Calculated properties

CdHg₅Zn₂S₄Se₄ (#38) by DFT (r2SCAN) -> enthalpy of mixing ΔH_mix from the Pmm2 end members Cd₃ZnS₂Se₂ and Hg₃ZnS₂Se₂ 0.684 meV per atom